{"compound": "Mo₈Co", "space_group": "I4/mmm", "method": "r2SCAN meta-GGA", "remark": "doubtful: two programs disagree under PBEsol", "density of states within about 0.2 eV of the Fermi level [states/eV per atom]": 0.703, "largest spin moment on one atom [μB]": 1.964}
{"compound": "HgSc₂Zr", "space_group": "P4/mmm", "method": "r2SCAN meta-GGA", "formation energy [eV per atom]": -0.28}
{"compound": "Na3CrCl6", "space_group": "P-31c", "method": "DFT (PBEsol)", "remark": "without LO-TO splitting", "highest zone-center phonon [cm⁻¹]": 348}
{"compound": "Ag₃CuTl₄Te₈", "space_group": "P4̄", "method": "r2SCAN meta-GGA", "formation energy [eV per atom]": -0.17}
{"compound": "Nb7C2N5", "space_group": "Immm", "system": "+2% biaxial strain in the (010) plane", "method": "DFT (PBEsol)", "computed band gap [eV]": 0.00}
{"compound": "HfSn₃O₈", "space_group": "P2", "method": "DFT (PBEsol)", "electron effective mass [electron masses]": 0.27}
{"compound": "Co₃Cu₃Bi₂", "space_group": "Amm2", "method": "vdW-DF2", "computed band gap [eV]": 0.00}
{"compound": "ScAl2Ga2N5", "space_group": "Imm2", "method": "vdW-DF-C09", "volume [Å³ per atom]": 11.7}